PdNi₃ (I4/mmm, no. 139) by HSE12s (remark: doubtful: the run may have ended in a false, metastable or unconverged electronic or spin state) → average DOS within approximately ±0.2 eV of the Fermi level 0.292 states/eV per atom, spin polarisation near the Fermi level -31.90 %, maximum local spin moment 1.399 Bohr magnetons
Hf₂CAs (P6₃/mmc, no. 194), -2% biaxial strain parallel to (0001) by PBEsol → average DOS within approximately ±0.2 eV of the Fermi level 0.588 states/eV per atom, energy difference ΔE with respect to the unstrained lattice 10.58 meV per atom, mean in-plane stress (negative in compression) -4.587 GPa
AgCu2Al4 (R-3m), at 2 GPa by r2SCAN → average DOS within approximately ±0.2 eV of the Fermi level 0.262 states/eV per atom
NiPd₂Si₄ (C2/m, no. 12), ε_[100] = +1.6%, uniaxial by HSE06 → average DOS within approximately ±0.2 eV of the Fermi level 0.266 states/eV per atom, energy difference ΔE with respect to the unstrained lattice 1.065 meV per atom, uniaxial stress (tension positive) 1.083 GPa